Simulation summary

MACE-MPA-0 (machine-learned potential) run on NiWO4 (space group P2/c), (001) surface, 9.8 Å film finished: surface energy γ = 1.3 J/m²
GGA-PBE run on Mo2As2O (0001) surface (space group R-3m), 12.6 Å thick layer (remark: doubtful: it includes the strain energy of another functional's geometry) finished: surface energy γ = 0.5 J/m²
r²SCAN run on PdSe2 (space group Pa-3), (001) surface, 15.8 Å film finished: surface energy γ = 0.3 J/m²
PET-OMat-S (machine-learned potential) run on K4ZnP2 (space group R-3m), (11-20) surface, 5.6 Å film finished: surface energy γ = 0.2 J/m²
r²SCAN run on Ti4CN3 (010) surface (space group C2/m), 6.0 Å thick layer (remark: doubtful: it includes the strain energy of another functional's geometry) finished: surface energy γ = 3.2 J/m²
revPBE+D3(BJ) run on CdHgSSe (space group R3m), (11-20) surface, 6.4 Å film finished: surface energy γ = 0.5 J/m²
PET-OMat-S (machine-learned potential) run on InP (indium monophosphide), (110) face, 10.5 Å thick layer finished: surface energy γ = 0.6 J/m²; vs observed: surface energy 0.86 J/m² ((110) face, fracture surface energy)
MACE-MPA-0 (machine-learned potential) run on Cu2PdSn (space group P21/m), (010) surface, 6.6 Å film finished: surface energy γ = 0.8 J/m²
GGA-PBE run on ZrCuSiAs (100) surface (space group P4/nmm), 7.3 Å thick layer finished: surface energy γ = 1.6 J/m²
SevenNet-0+D3(BJ) (machine-learned potential) run on orthorhombic caesium lead bromide (010) surface, 9.1 Å thick layer finished: surface energy γ = 0.3 J/m²
GGA-PBE run on L10 MnGa (space group P4/mmm), (101) surface, 8.7 Å film finished: surface energy γ = 1.3 J/m²
PET-OMat-S (machine-learned potential) run on Au3In (100) surface (space group Pmmn), 4.7 Å thick layer finished: surface energy γ = 0.5 J/m²
PET-MAD-S 1.6 (machine-learned potential) run on PtGe4 (space group P4/nbm), (101) surface, 7.6 Å film finished: surface energy γ = 0.4 J/m²
PET-OMat-S (machine-learned potential) run on TiVSi4 (010) surface (space group Amm2), 3.5 Å thick layer finished: surface energy γ = 2.0 J/m²
GGA-PBE run on Al3Sb2P (110) surface (space group Cmc21), 12.5 Å thick layer (remark: doubtful: it includes the strain energy of another functional's geometry) finished: surface energy γ = 0.6 J/m²
LDA run on InBAs2 (space group R3m), (11-20) surface, 3.8 Å film (remark: doubtful: it includes the strain energy of another functional's geometry) finished: surface energy γ = 0.4 J/m²
PET-MAD-S 1.6 (machine-learned potential) run on TiTaGe2Si2 (space group C2), (100) surface, 10.6 Å film finished: surface energy γ = 1.8 J/m²
BLYP run on FeTeS (010) surface (space group P21/c), 11.8 Å thick layer (remark: doubtful: it includes the strain energy of another functional's geometry) finished: surface energy γ = -0.1 J/m²
PET-OMat-S (machine-learned potential) run on Ge3C (space group P3m1), (11-20) surface, 7.2 Å film finished: surface energy γ = 0.3 J/m²
PET-MAD-S 1.6 (machine-learned potential) run on NaCl-type silver monoiodide (110) surface, 12.7 Å thick layer finished: surface energy γ = 0.2 J/m²
GGA-PBE run on Fe2SiP (010) surface (space group Pmc21), 17.7 Å thick layer (remark: doubtful: it includes the strain energy of another functional's geometry) finished: surface energy γ = 3.4 J/m²
GGA-PBEsol run on Ba2N (dibarium nitride) (space group R-3m), (10-11) face, 10.1 Å thick layer finished: surface energy γ = 0.3 J/m²
r²SCAN run on V (space group Im-3m), (110) surface, 12.6 Å film finished: surface energy γ = 2.7 J/m²; vs observed: V (bcc, Im-3m): mean surface energy 2.5 J/m²
GGA-PBE run on FeB4 (iron tetraboride) (space group Pnnm), (010) face, 5.3 Å thick layer (remark: doubtful: it includes the strain energy of another functional's geometry) finished: surface energy γ = 3.7 J/m²